{"compound": "LaSm3N4", "space_group": "Pm-3m", "method": "DFT-PBEsol", "magnetic moment per atom [μB per atom]": 1.9}